NaCaCuSi(100) (Pmn2₁) by DFT-r2SCAN -> surface formation energy 0.38 J/m2
GaRhSe3 (Pnma) by DFT-r2SCAN -> mean atomic volume 24.2 Å^3/atom
aluminium arsenate (P2/c) by DFT-r2SCAN -> formation enthalpy -2.14 eV atom⁻¹ [expt.: AlAsO4 (P3121): formation enthalpy -1431.1 kJ/mol (298.15 K)]
Tm₂SnS₄ (Fd3̄m) by r²SCAN+rVV10 (remark: 4f moments left out) -> net magnetic moment μ 0.00 μ_B/atom